compound; space group; system; experimental value; functional; remark; top optical phonon [cm⁻¹]
LuZnPO; R-3m, #166; -; -; DFT (PBEsol); without LO-TO splitting; 479
HfIr2B2; I4/mmm; -; -; DFT (PBEsol); without LO-TO splitting; 618
Au4BC; P4/mmm; -; -; HISS; without LO-TO splitting; 245
Ta2VCo2Mo; C2/m, #12; -; -; PET-OMat-S (machine-learned potential); without LO-TO splitting; 330
2H-BaNiO3; P6_3/mmc, #194; (0001) plane strained biaxially by +2%; -; DFT (PBEsol); without LO-TO splitting; 636
trigonal Se; P3121; +1.5% uniaxial strain along [1-100]; unstrained Se (trigonal selenium, P3121): highest zone-centre phonon 237 cm⁻¹ (single crystal, A1, Raman); MACE-MPA-0+D3(BJ) (machine-learned potential); without LO-TO splitting; 207
Cs2ThSnS4; P2/m, #10; -; -; hybrid DFT (HSE06); without LO-TO splitting; 289
Ti2VSi2Ge; Cmmm, #65; -; -; DFT (PBEsol); without LO-TO splitting; 391
Ca2Mg2Au4AlGa; C222; -4.5% biaxial strain in the (010) plane; -; DFT (PBEsol); without LO-TO splitting; 363
ordered Cs0.5Na0.5LaO2; P-6m2, #187; -; -; DFT (PBEsol); without LO-TO splitting; 434
delta-AuSn; -; uniaxially strained by -0.5% along [0001]; -; hybrid DFT (HSE06); without LO-TO splitting; 158
ordered GeSe0.5Te0.5; Pmm2, #25; -; -; optPBE-vdW; without LO-TO splitting; 170
CdSn2As2; R-3m, #166; shear strain of +1.5% between the [11-20] and [1-100] directions; -; SevenNet-0 (machine-learned potential); without LO-TO splitting; 157
CsNbCl6; R-3, #148; at 8 GPa; -; DFT (r2SCAN); without LO-TO splitting; 398
TaW3; Immm, #71; -; -; hybrid DFT (HSE06); without LO-TO splitting; 223
ordered Zn0.5Hg0.5Se; P3m1, #156; -; -; DFT (PBEsol); without LO-TO splitting; 222